rhodium cobalt silicide (Rh2CoSi) (I4/mmm, no. 139) by PBEsol -> volume 12 Å³ per atom
La4Pd3Rh intermetallic (P-1, no. 2), (001)-plane biaxial strain: +2% by r²SCAN -> volume 26 Å³ per atom
Pt3Ni4 intermetallic (Immm, no. 71), spin-paired calculation by MS-B86bl -> density of states within about 0.4 eV of the Fermi level 1.723 states/eV per atom
Cu2ZnBr2I2 (P1) by PBEsol -> mean electron mass 0.21 electron masses
cesium gold iodide (Cs3Au2I) (C2/c, no. 15) by HSE06 -> density 4.636 g/cm³, mean distance to the nearest neighbour 3.755 Å, lattice constant a 9.308 Å, lattice constant b 16.14 Å, lattice constant c 9.299 Å, β of the conventional cell 109.4 °
TaW7 intermetallic (P4/mmm, no. 123), (100)-plane biaxial strain: +2% by N12 -> density of states within about 0.2 eV of the Fermi level 0.390 states/eV per atom, energy relative to the unstrained cell 17.73 meV/atom, mean in-plane stress, positive in tension 8.829 GPa
strontium palladium phosphide (SrPdP) (P6_3/mmc, no. 194) by MACE-MPA-0 (machine-learned potential) -> bulk modulus 75 GPa
Mg2HgBN3 (I4/mmm, no. 139) by r²SCAN -> elastic constant C33 162.7 GPa, elastic constant C44 36.13 GPa, Poisson's ratio (Hill average) 0.412